First-principles data

- Ba2Ni5Ge4 (100) surface (C2/m, no. 12), 5.4-Å-thick slab: GGA-PBEsol (remark: doubtful) D(E) averaged from about 0.2 eV below to about 0.2 eV above E_F 0.771 states/eV per atom
- Ta2C (R-3m): GGA-PBEsol D(E) averaged from about 0.2 eV below to about 0.2 eV above E_F 0.609 states/eV per atom, mean Fermi speed 3.843 10⁵ m/s
- TiVSi4 (001) surface (P2/c, no. 13), 6.1-Å-thick slab: revPBE D(E) averaged from about 0.2 eV below to about 0.2 eV above E_F 0.613 states/eV per atom, spin polarization around the Fermi energy 15.40 %, largest atomic spin magnetic moment 1.360 Bohr magnetons
- PdNi3Si4 (010) surface (P21/m, no. 11), 3.4-Å-thick slab: r²SCAN D(E) averaged from about 0.2 eV below to about 0.2 eV above E_F 0.579 states/eV per atom
- CoIr2 (001) surface (C2/c, no. 15), 8.6-Å-thick slab: GGA-PBEsol D(E) averaged from about 0.2 eV below to about 0.2 eV above E_F 1.332 states/eV per atom, spin polarization around the Fermi energy -10.93 %
- B19 TiPt (100) surface (Pmma, no. 51), 6.9-Å-thick slab: WC D(E) averaged from about 0.2 eV below to about 0.2 eV above E_F 1.219 states/eV per atom
- fcc copper: revPBE D(E) averaged from about 0.2 eV below to about 0.2 eV above E_F 0.298 states/eV per atom, mean Fermi speed 11.19 10⁵ m/s
- MnP-type palladium monosilicide: GGA-PBE D(E) averaged from about 0.2 eV below to about 0.2 eV above E_F 0.238 states/eV per atom
- AuCu3Sn4 (C2/m), (010) surface, 10.5 Å film: GGA-PBEsol D(E) averaged from about 0.2 eV below to about 0.2 eV above E_F 0.352 states/eV per atom
- MoPtS3Se (Pm, no. 6): rVV10 D(E) averaged from about 0.2 eV below to about 0.2 eV above E_F 0.287 states/eV per atom, largest atomic spin magnetic moment 0.102 Bohr magnetons
- Co (Fm-3m), (111) surface, 14.0 Å film: GGA-PBEsol D(E) averaged from about 0.2 eV below to about 0.2 eV above E_F 1.075 states/eV per atom, spin polarization around the Fermi energy -70.46 %, largest atomic spin magnetic moment 1.759 Bohr magnetons
- 2H-tantalum(IV) sulfide, atomically thin sheet, 4 monolayers: r2SCAN+D3(BJ) D(E) averaged from about 0.2 eV below to about 0.2 eV above E_F 0.759 states/eV per atom